Computed values

r2SCAN+rVV10 run on orthorhombic cadmium hydroxyfluoride (Cd(OH)F) (No. 62) finished: shear modulus G = 18 GPa, E = 48 GPa